Task: estimate the r2SCAN+SOC result for a Nb atom occupying a Ta lattice site (12-fold site) in Ta3B2 [P4/mbm] (1 out of 24).
Answer: density of states N(E) averaged over approximately EF ± 0.4 eV 0.272 states/eV per atom